Simulation summary

- In0.25Al0.625Ga0.125Sb/In0.625Ga0.375As0.5625Sb0.4375 heterojunction, coherently strained to (001)-oriented InAs0.5625Sb0.4375: HSE06 with spin–orbit coupling (remark: a layer has next to no gap) CBM of In0.625Ga0.375As0.5625Sb0.4375 relative to In0.25Al0.625Ga0.125Sb -1.15 eV, VBM of In0.25Al0.625Ga0.125Sb relative to In0.625Ga0.375As0.5625Sb0.4375 -0.0821 eV, theoretical bandgap of In0.25Al0.625Ga0.125Sb 1.20 eV, theoretical bandgap of In0.625Ga0.375As0.5625Sb0.4375 -0.0309 eV
- InN(10-10)/SrTiO3(100) interface: r2SCAN+rVV10 with HSE06 band edges VBM of InN relative to SrTiO3 0.694 eV, CBM of InN relative to SrTiO3 -1.96 eV
- Cu3Mg–ZrO2 interface: r²SCAN (remark: a learned potential made the glass) vacuum work function of the electrode cleaved from the insulator 3.58 eV, W_sep (unrelaxed) 2.13 J m-2
- Zr4Co2In5 (P2/m): r²SCAN volume per atom 20.3 Å^3/atom
- Ir(001)/LaAlO3(10−10) interface: r2SCAN+rVV10 (remark: this method failed a lab check: a work of adhesion's change between two substrates) W_sep 1.36 J m-2, work of adhesion Wad (at most 2γ_metal) 1.36 J m-2, contact angle 128 deg
- C2/m AlWO4(20-1) on P42/mnm TiO2(110): r2SCAN+rVV10 W_sep 2.24 J m-2, minimum distance across the interface d_min 1.83 angstrom, interface dipole potential step ΔV 0.0868 eV
- half-Heusler VFeSb, (100) surface: r²SCAN surface formation energy 1.53 J m-2
- Ta(110)/CaZrO3(001) interface: r2SCAN+rVV10 separation between the metal and substrate slabs 1.99 angstrom
- Ni(111)/Sc2Si2O7(110) interface: r2SCAN+rVV10 with HSE06 band edges Ec − EF at the interface 2.11 eV
- NbB(010)/Ba2ZnBi2(010): r2SCAN+rVV10 (remark: this method failed a lab check: work of separation) W_sep 1.50 J m-2
- 1L-CdCl2/1L-GaGeTe: HSE06 with r2SCAN's spin-orbit shift theoretical bandgap of GaGeTe 1.58 eV, theoretical bandgap of CdCl2 5.39 eV
- Ag2BaGeS4(100)/hexagonal CdS(10-10) interface: r2SCAN+rVV10 with HSE06 band edges VBM of Ag2BaGeS4 relative to CdS 1.11 eV, CBM of Ag2BaGeS4 relative to CdS 0.541 eV
- Hf5Si3 on Si(110): r2SCAN with HSE06 band edges Ec − EF at the interface 0.448 eV, EF − Ev at the interface 0.671 eV
- I4/mmm Ba2ZrO4(001) on P4mm BaTiO3(110), fit 2: r2SCAN+rVV10 with HSE06 band edges VBM of Ba2ZrO4 relative to BaTiO3 1.12 eV, CBM of Ba2ZrO4 relative to BaTiO3 2.45 eV
- AlInP2(001) [zincblende (100)]/TiO2(100) (P42/mnm) interface: r2SCAN+rVV10 with HSE06 band edges VBM of AlInP2 relative to TiO2 2.32 eV, CBM of AlInP2 relative to TiO2 1.13 eV
- SrHfO3/KTa0.25Nb0.75O3 on PbHfO3(001): a dielectric-dependent hybrid with spin–orbit coupling (remark: this method failed a lab check: barrier for electrons) CBM of KTa0.25Nb0.75O3 relative to SrHfO3 -2.89 eV
- Ba2PdF6(100)/MgSe(100): r2SCAN+rVV10 W_sep 1.10 J m-2, minimum distance across the interface d_min 1.92 angstrom, interface dipole potential step ΔV -1.29 eV
- film of AuZn(100) on Tl2BeF4(001): r2SCAN+rVV10 with HSE06 band edges (remark: this method failed a lab check: a barrier's change between two metals on one substrate) Ec − EF at the interface 1.62 eV, EF − Ev at the interface 3.44 eV
- film of Ta(110) on ZnSe(110): r2SCAN+rVV10 with HSE06 band edges (remark: this method failed a lab check: a barrier's change between two metals on one substrate) Ec − EF at the interface 0.363 eV, EF − Ev at the interface 1.98 eV
- Fm-3m SnTe(110) on Cmcm DyCl3(001): r2SCAN+rVV10 with HSE06 band edges (remark: 4f levels left out) VBM of SnTe relative to DyCl3 4.32 eV, CBM of SnTe relative to DyCl3 -0.207 eV
- In6WO12(0001)/WSe2(0001): r2SCAN+rVV10 W_sep 0.390 J m-2, minimum distance across the interface d_min 3.06 angstrom, interface dipole potential step ΔV 0.381 eV
- Ca2CuAl4Ge2 (I4/mmm): r²SCAN formation energy from the elements -0.43 eV per atom
- LaNi2(100)/hexagonal CdSe(11-20): r2SCAN+rVV10 (remark: this method failed a lab check: work of separation) W_sep 2.06 J m-2
- Sn3Pb–SiO2 interface: r2SCAN with HSE06 band edges (remark: a learned potential made the glass; doubtful) EF − Ev at the interface 5.12 eV
- WTe2 on ZrSe2: r2SCAN+rVV10 (remark: unreliable, as it has next to no gap) interlayer binding energy 16.1 meV Å⁻², separation between the two sheets 3.60 angstrom, potential step due to the interface dipole -0.234 eV
- Cu(111)/Ca3GeO(121): r2SCAN+rVV10 minimum distance across the interface d_min 2.58 angstrom, interface dipole potential step ΔV 2.60 eV
- ZrRhGa (P-62m), (10-11) surface: r²SCAN surface formation energy 1.79 J m-2
- Zn2GaO2N (P63mc), (11-20) surface: r2SCAN+rVV10 surface formation energy 1.66 J m-2
- C2/m Ni3Sn4(001) on I-4 Cu2ZnGeTe4(001): r2SCAN+rVV10 (remark: this method failed a lab check: work of separation) W_sep 1.32 J m-2
- W(110)/MgF2(100) interface: r2SCAN+rVV10 separation between the metal and substrate slabs 2.20 angstrom
- t-ZrO2(001)/ZnO(10-10): r2SCAN+rVV10 W_sep 1.61 J m-2, minimum distance across the interface d_min 1.95 angstrom, interface dipole potential step ΔV 0.470 eV
- ferroelectric orthorhombic HfO2(100)/ZnO(10-10) interface: r2SCAN+rVV10 with HSE06 band edges VBM of HfO2 relative to ZnO -1.19 eV, CBM of HfO2 relative to ZnO 2.33 eV [lab value: the interface of HfO2 with ZnO: conduction band offset 2.29 eV (HfO2's edge is the higher)]